Simulation summary

## CaNiCuSi$_{2}$ (space group I$\bar{4}$m2)
r2SCAN results
volume per atom: 15.6 A^3/atom

## L12 AgAu3 (space group Pm-3m)
r2SCAN results
heat of formation: -0.06 eV atom⁻¹

## LSAO (SrLaAlO$_{4}$) (space group I4mm)
r2SCAN results
hydrostatic piezoelectric coefficient d$_{h}$: 2.3 pC/N
lowest principal piezoelectric d coefficient (E ∥ polar axis): -3.3 pC/N
maximum shear piezoelectric coefficient: 10.1 pC/N
maximum thickness-shear electromechanical coupling coefficient k²: 4.1 %

## barium metasilicate (BaSiO$_{3}$) (space group P2$_{1}$2$_{1}$2$_{1}$)
r2SCAN results
volume per atom: 16.1 A^3/atom